First-principles data

According to GGA-PBEsol, ordered Pt₃Si₀.₅Ge₁.₅ (space group C2/m, no. 12) has a longitudinal speed of sound in a polycrystal of 4.291 km/s, a transverse speed of sound in a polycrystal of 1.963 km/s and an elastic Debye temperature of 263.3 K. At the OFR2 level, SnGe5 (space group Imm2) shows a volume of 24.4 Å³/atom. According to r²SCAN, Zn₂C (space group P-3m1, no. 164) has a density of 6.218 g/cm³, a mean distance to the nearest neighbour of 2.127 Å, a lattice constant a of 3.343 Å, a lattice constant c of 3.939 Å and a mean distance from the Zn site to its 3 nearest neighbours of 2.127 Å. At the GGA-PBEsol level, MgN₆ (space group Fddd, no. 70) shows a highest zone-centre vibration of the computed cell of 2248 cm⁻¹. According to rVV10, LiSr2AgO4 (space group P4/mmm) (+1.5% uniaxial strain along [001]) has an energy relative to the unstrained cell of 1.490 meV/atom and a uniaxial stress, positive in tension of 2.223 GPa. According to r²SCAN, CrB-type YGe (space group Cmcm) (-2.4% uniaxial strain along [100]) has a lowest optical phonon at the zone centre (negative if imaginary) of 110.0 cm⁻¹. At the r²SCAN+D3(BJ) level, Ti2SnS3Se3 (space group P3m1) shows a lowest optical phonon at the zone centre (negative if imaginary) of 23.28 cm⁻¹. At the DD-r²SCANH level, AuTlI₂ (space group C2/m, no. 12) (+1% strain along the [001] axis, no transverse cell relaxation) shows a calculated band gap of 3.08 eV. At the GGA-PBEsol level, AlGa₂AgLa (space group I-4m2, no. 119) shows a lattice constant a of 4.251 Å, a lattice constant c of 11.00 Å, a density of 6.903 g/cm³ and a mean distance to the nearest neighbour of 2.681 Å. According to HSE, ordered Ba₀.₅Ca₀.₅Cu₂Si₂ (space group Cmmm, no. 65) (cell parameters taken from BaCaAu₄Si₄) has a calculated band gap of 0.00 eV. At the TASK level, LuYLi₆As₄ (space group C2/m, no. 12) (+3% biaxial (100) strain at constant perpendicular cell length) shows a calculated smallest direct gap of 1.112 eV. At the r²SCAN+D3(BJ) level, IBr₃Cl₄ (space group Pm, no. 6) shows a volume of 32.9 Å³/atom. At the GGA-PBEsol level, SnSc₂As (space group R-3m, no. 166) (remark: without LO-TO splitting) shows a highest zone-center phonon of 278 cm-1. According to GGA-PBEsol, Cu₂SrSiS₄ (space group I-42m, no. 121) (ε_biax = +3.6% in the (001) plane) has a volume of 19.3 Å³/atom. At the rVV10 level, AuC4N3 (space group Ima2) shows a volume of 15.9 Å³/atom. At the M06-SX level, Nb2S (space group P4/nmm) shows a calculated band gap of 0.00 eV.